1. SrRh2Ge2 (I4/mmm): PET-OMat-S (machine-learned potential) V/N 20 Å³ per atom
2. rhombohedral Y2Sc4O9 (R3), neutral Sc antisite on the Y site (Sc_Y) (7-fold site), 60-atom cell: DFT (PBEsol) calculated widest DOS gap near the Fermi level EF 3.645 eV, calculated HOMO-LUMO energy gap ΔEHL 3.645 eV
3. rhombohedral manganese sulfide (R-3m), substitutional Sb on the Mn site (Sb_Mn), 1 in 14: DFT (r2SCAN) substitutional energy 3.8 eV
4. rhombohedral ordered In0.5Ga0.5P0.5Sb0.5 (R3m), (11-20) face, 8.6 Å film: PBE+D3(BJ) (remark: doubtful: it includes the strain energy of another functional's geometry) surface energy γ 0.5 J/m2
5. tetragonal FeMnV2 (P4/mmm), neutral Mn vacancy (Vac_Mn), 32-atom cell, from the pure elements: MACE-MPA-0 (machine-learned potential) defect formation enthalpy ΔHf 2.5 eV
6. gallium phosphide, neutral Ga vacancy (V_Ga), 32-atom cell: PW91 (remark: doubtful: the moment doesn't fit the electron count, so bands are partly filled on this k-mesh) net magnetic moment of the simulation cell (spin only) 1.886 μ_B, largest single-site spin moment (m_max) 0.136 μ_B
7. Na2SO4 (Cmcm), neutral Na vacancy (6-fold site), 28-atom cell: DFT (PBEsol) mean radial displacement of the defect's first coordination shell (positive outward) 0.073 angstrom, largest displacement of a host atom 0.500 angstrom
8. trigonal Ge2Si9C (P3m1): GFN1-xTB (tight binding) calculated HOMO-LUMO energy gap ΔEHL 0.047 eV
9. HfCoSi (F-43m), (110) surface, 6.1 Å film: DFT (PBEsol) avg. NN distance rNN 2.339 angstrom, geometric slab thickness excluding atomic radii 4.046 angstrom, minimum interatomic distance 2.311 angstrom
10. ZrV2CN2 (P3m1): DFT (r2SCAN) density of states N(E) averaged over approximately EF ± 0.2 eV 0.628 states/eV per atom
11. corundum-type In2O3 (R-3c): r2SCAN+D4 (remark: doubtful: it includes the strain energy of another functional's geometry) E_form -1.9 eV atom⁻¹ [experimental value: formation enthalpy -925.92 kJ/mol (α, 298 K)]
12. t-lanthanum vanadate, substitutional Sn on the vanadium site (Sn_V), 1 in 6: DFT (PBE) (remark: doubtful) net magnetic moment of the simulation cell (spin only) 0.994 μ_B
13. trigonal In2AgKSe2 (P-3m1), (11-20) face, 6.1 Å film: DFT (PBE) (remark: doubtful) workfunction 4.3 eV
14. 2H-molybdenum diselenide: DFT (LDA) calculated widest DOS gap near the Fermi level EF 0.810 eV, calculated HOMO-LUMO energy gap ΔEHL 0.810 eV [experimental value: band gap 1.1 eV (2H, indirect, bulk)]
15. ZrNI (R-3m), neutral N vacancy, 24-atom cell: hybrid DFT (HSE06) (remark: doubtful) net magnetic moment of the simulation cell (spin only) 0.500 μ_B, largest single-site spin moment (m_max) 0.053 μ_B
16. rhombohedral InLiRbCsCl6 (R3m): DFT (PBEsol) hole eff. mass (directional harmonic avg.) 1.529 m0, mixing enthalpy with respect to R-3m Cs2LiInCl6 and R-3m Rb2LiInCl6 0.857 meV/atom
17. Mg2Si (Fm-3m), (110) surface, 11.2 Å film: DFT (PBE) conduction band minimum below the vacuum level 3.7 eV
18. hexagonal Mo2Zr2C3Si (P6_3mc): r2SCAN+D3(BJ)-ATM density of states N(E) averaged over approximately EF ± 0.4 eV 0.361 states/eV per atom
19. monoclinic CuSrOS (Pm), substitutional Se on the S site (Se_S) (next to 1 Cu), 1 in 8: PET-OMat-S (machine-learned potential) substitutional energy 0.2 eV
20. rhombohedral AlNi2Ti2Sb (R3m), neutral Al vacancy (V_Al), 24-atom cell, from the pure elements: DFT (LDA) (remark: doubtful: it includes the strain energy of another functional's geometry) defect formation enthalpy ΔHf 4.5 eV
21. rhombohedral WSSe (R3m): PBE+D3(BJ) V/N 19 Å³ per atom
22. cotunnite-type calcium hydride (Pnma), neutral Ca vacancy (V_Ca), 24-atom cell, Ca-rich: rSCAN (remark: doubtful: it includes the strain energy of another functional's geometry) defect formation enthalpy ΔHf 4.1 eV
23. trigonal SnInAg (P3m1): PET-OMAD-S (machine-learned potential) lowest zone-center optical phonon frequency (negative if imaginary) 58.63 1/cm
24. rhombohedral Co3RhSi4 (R3), substitutional As on the Si site (As_Si) (next to 6 Co, 1 Rh and 6 Si), 1 in 16: DFT (PBE) lattice parameter a 6.389 angstrom, c-axis length 7.891 angstrom, mean dopant–neighbour distance over the 13 closest atoms 2.640 angstrom, atomic volume change ΔΩ/Ω0 0.954 %
25. rhombohedral GaInNAs (R3m), (11-20) face, 5.6 Å film: DFT (LDA) avg. NN distance rNN 2.058 angstrom, geometric slab thickness excluding atomic radii 4.525 angstrom, minimum interatomic distance 1.830 angstrom
26. rutile titanium dioxide, substitutional Ga on the Ti site (Ga_Ti), 1 in 8: DFT (LDA) lattice parameter a 4.544 angstrom, c-axis length 2.922 angstrom, mean dopant–neighbour distance over the 6 closest atoms 1.961 angstrom, atomic volume change ΔΩ/Ω0 -0.009 %
27. monoclinic ordered Hg0.5Zn0.5S0.25Te0.75 (Pm), neutral S antisite on the Te site (S_Te) (site 2 of 3), 32-atom cell: DFT (PBEsol) mean radial displacement of the defect's first coordination shell (positive outward) -0.213 angstrom, largest displacement of a host atom 0.235 angstrom
28. InGaAl2Sb4 (P1), Sn substituting for Al (site 2 of 2), 1 in 8: DFT (PBEsol) (remark: doubtful: it includes the strain energy of another functional's geometry) substitutional energy 0.7 eV
29. monoclinic ordered Sc0.6Ga0.4N (C2/m), (001) face, 19.7 Å film: DFT (PBE) E_vac − E_VBM 5.1 eV
30. rhombohedral Co2Fe3 (R-3m), (0001) face, 8.2 Å film: CHGNet 0.3.0 (machine-learned potential) surface energy γ 1.6 J/m2
31. aluminum, (111) face, 9.3 Å film: DFT (PBEsol) surface energy γ 1.0 J/m2 [experimental value: Al (Fm-3m): mean surface energy 0.98 J/m² (solid-vapor surface)]
32. CdI2-type hafnium disulfide, substitutional I on the S site (I_S), under +1.6% of biaxial strain in the (0001) plane, 1 in 18: DFT (PBE) (remark: doubtful: it includes the strain energy of another functional's geometry) substitutional energy 1.0 eV